{"compound": "an extra F atom in amorphous Ti35Al15N50", "system": "in one cell, at the most stable site, with nearby atoms Al 1.82, Al 1.97, Ti 2.27 Å away, without zero-point energy", "method": "RPBE on rescaled r2SCAN geometries", "remark": "not checked against measurements; a learned potential made the glass", "solution energy at the most stable site (per atom, from F2 gas) [eV]": -4.37}
{"compound": "additional F atom in a-TiN", "system": "one cell, most stable site, distances to neighboring Ti atoms 2.06, 2.12 and 2.20 Å, without ZPE correction", "method": "r²SCAN", "remark": "not checked against measurements; a learned potential made the glass", "solution energy at the most stable site (per atom, from F2 gas) [eV]": -4.27}
{"compound": "additional H atom in a-Ti42Si8N50", "system": "mean over sampled cells, zero-point vibrations neglected", "method": "RPBE on rescaled r2SCAN geometries", "remark": "not checked against measurements; the glass itself settled at a site, which makes this unsure; a learned potential made the glass", "solution energy at the most stable site (per atom, from H2 gas) [eV]": -0.40}
{"compound": "additional N atom in a-TaN", "system": "in one cell, at the most stable site, with nearby atoms Ta 2.14, Ta 2.18, Ta 2.18, Ta 2.21, Ta 2.22, Ta 2.39 Å away, without zero-point energy", "method": "r²SCAN", "remark": "not checked against measurements; a learned potential made the glass", "solution energy at the most stable site (per atom, from N2 gas) [eV]": -1.76}
{"compound": "an extra F atom in amorphous TiSi", "system": "mean over cells, without zero-point energy", "method": "RPBE on rescaled r2SCAN geometries", "remark": "not checked against measurements; a site's energy may be too low, if the glass itself settled; a most stable site has a host atom moved to another place, and a lower one may have been missed; a learned potential made the glass", "solution energy at the most stable site (per atom, from F2 gas) [eV]": -2.62}
{"compound": "an extra H atom in amorphous Ta50N32O18", "system": "in one cell, at the most stable site, with nearby atoms Ta 1.94, Ta 1.97, O 2.28 Å away, without zero-point energy", "method": "r²SCAN", "remark": "not checked against measurements; a learned potential made the glass", "solution energy at the most stable site (per atom, from H2 gas) [eV]": -0.52}
{"compound": "an extra O atom in amorphous W4N", "system": "in one cell, at the most stable site, with nearby atoms W 2.01, W 2.02, W 2.07, W 2.10 Å away, without zero-point energy", "method": "r²SCAN", "remark": "not checked against measurements; a learned potential made the glass", "solution energy at the most stable site (per atom, from triplet O2 gas) [eV]": -2.43}
{"compound": "an extra F atom in amorphous W2N", "system": "in one cell, at the most stable site, with nearby atoms W 2.22, W 2.26, N 2.42, N 2.47, N 2.52, W 2.58 Å away, without zero-point energy", "method": "RPBE on rescaled r2SCAN geometries", "remark": "not checked against measurements; the glass itself settled at a site, which makes this unsure; a most stable site has a host atom moved to another place, and a lower one may have been missed; a learned potential made the glass", "solution energy at the most stable site (per atom, from F2 gas) [eV]": -2.33}
{"compound": "additional F atom in a-Ti35Si22N43", "system": "in one cell, at the most stable site, with nearby atoms Ti 2.01, Ti 2.02, Si 2.32 Å away, without zero-point energy", "method": "RPBE on rescaled r2SCAN geometries", "remark": "not checked against measurements; the glass itself settled at a site, which makes this unsure; a learned potential made the glass", "solution energy at the most stable site (per atom, from F2 gas) [eV]": -3.54}
{"compound": "additional H atom in a-TiSi", "system": "one cell, most stable site, distances to neighboring Ti atoms 1.84, 1.90, 1.94 and 1.96 Å, without ZPE correction", "method": "PBEsol on rescaled r2SCAN geometries", "remark": "not checked against measurements; a learned potential made the glass", "solution energy at the most stable site (per atom, from H2 gas) [eV]": -0.68}
{"compound": "an extra O atom in amorphous Mo2C", "system": "in one cell, at the most stable site, with nearby atoms Mo 2.06, Mo 2.08, Mo 2.16, Mo 2.21, Mo 2.37 Å away, without zero-point energy", "method": "r²SCAN", "remark": "not checked against measurements; a learned potential made the glass", "solution energy at the most stable site (per atom, from triplet O2 gas) [eV]": -2.55}
{"compound": "an extra N atom in amorphous Ti37Al27C36", "system": "mean over cells, without zero-point energy", "method": "RPBE on rescaled r2SCAN geometries", "remark": "not checked against measurements; the glass itself settled at a site, which makes this unsure; a learned potential made the glass", "solution energy at the most stable site (per atom, from N2 gas) [eV]": -1.58}
{"compound": "an extra C atom in amorphous Ta4N5", "system": "in one cell, at the most stable site, with nearby atoms Ta 1.98, Ta 2.03, Ta 2.24, Ta 2.28, Ta 2.33 Å away, without zero-point energy", "method": "r²SCAN", "remark": "not checked against measurements; a learned potential made the glass", "solution energy at the most stable site (per atom, from diamond) [eV]": -0.21}
{"compound": "additional O atom in a-W2N", "system": "in one cell, at the most stable site, with nearby atoms W 1.99, W 2.05, W 2.25, N 2.27 Å away, without zero-point energy", "method": "r²SCAN", "remark": "not checked against measurements; a cell of the glass isn't fully settled; a learned potential made the glass", "solution energy at the most stable site (per atom, from triplet O2 gas) [eV]": -2.67}
{"compound": "additional N atom in a-Ti42Si8N50", "system": "in one cell, at the most stable site, with nearby atoms Si 1.84, Ti 2.00, Ti 2.03, Ti 2.12, Ti 2.20 Å away, without zero-point energy", "method": "r²SCAN", "remark": "not checked against measurements; a learned potential made the glass", "solution energy at the most stable site (per atom, from N2 gas) [eV]": -2.46}
{"compound": "additional C atom in a-TiSi", "system": "in one cell, at the most stable site, with nearby atoms Si 1.88, Ti 2.04, Ti 2.12, Ti 2.14, Ti 2.20, Ti 2.35 Å away, without zero-point energy", "method": "RPBE on rescaled r2SCAN geometries", "remark": "not checked against measurements; a learned potential made the glass", "solution energy at the most stable site (per atom, from diamond) [eV]": -0.52}
{"compound": "additional O atom in a-W2C", "system": "in one cell, at the most stable site, with nearby atoms W 2.07, W 2.08, W 2.12, W 2.14, W 2.19 Å away, without zero-point energy", "method": "r²SCAN", "remark": "not checked against measurements; a learned potential made the glass", "solution energy at the most stable site (per atom, from triplet O2 gas) [eV]": -2.16}
{"compound": "additional H atom in a-Ir45Ta55", "system": "mean over sampled cells, zero-point vibrations neglected", "method": "r²SCAN", "remark": "this method missed its lab check on diffusion barriers; a learned potential made the glass", "solution energy at the most stable site (per atom, from H2 gas) [eV]": -0.44}
{"compound": "additional C atom in a-TaN", "system": "mean over sampled cells, zero-point vibrations neglected", "method": "r²SCAN", "remark": "not checked against measurements; a most stable site has a host atom moved to another place, and a lower one may have been missed; a learned potential made the glass", "solution energy at the most stable site (per atom, from diamond) [eV]": -0.51}
{"compound": "additional Cl atom in a-Ta2N", "system": "in one cell, at the most stable site, with nearby atoms Ta 2.40, Ta 2.63, Ta 2.81, Ta 2.83, Ta 2.87, Ta 2.89 Å away, without zero-point energy", "method": "PBEsol on rescaled r2SCAN geometries", "remark": "not checked against measurements; a most stable site has a host atom moved to another place, and a lower one may have been missed; a learned potential made the glass", "solution energy at the most stable site (per atom, from Cl2 gas) [eV]": -0.52}
{"compound": "additional C atom in a-Ta2N", "system": "in one cell, at the most stable site, with nearby atoms Ta 2.24, Ta 2.28, Ta 2.31, Ta 2.37, Ta 2.40, Ta 2.41, Ta 2.54 Å away, without zero-point energy", "method": "PBEsol on rescaled r2SCAN geometries", "remark": "not checked against measurements; a learned potential made the glass", "solution energy at the most stable site (per atom, from diamond) [eV]": -1.16}
{"compound": "additional H atom in a-Ta2N", "system": "one cell, most stable site, distances to neighboring Ta atoms 1.90, 2.04 and 2.05 Å, without ZPE correction", "method": "RPBE on rescaled r2SCAN geometries", "remark": "not checked against measurements; a learned potential made the glass", "solution energy at the most stable site (per atom, from H2 gas) [eV]": -0.44}
{"compound": "additional Cl atom in a-Ti35Si22N43", "system": "in one cell, at the most stable site, with nearby atoms Ti 2.51, Ti 2.56, Ti 2.70, Ti 3.05, Ti 3.09 Å away, without zero-point energy", "method": "PBEsol on rescaled r2SCAN geometries", "remark": "not checked against measurements; the glass itself settled at a site, which makes this unsure; a most stable site has a host atom moved to another place, and a lower one may have been missed; a learned potential made the glass", "solution energy at the most stable site (per atom, from Cl2 gas) [eV]": -2.66}
{"compound": "additional O atom in a-W36Si14N50", "system": "in one cell, at the most stable site, with nearby atoms Si 1.63, W 2.02, W 2.21 Å away, without zero-point energy", "method": "PBEsol on rescaled r2SCAN geometries", "remark": "not checked against measurements; a learned potential made the glass", "solution energy at the most stable site (per atom, from triplet O2 gas) [eV]": -4.11}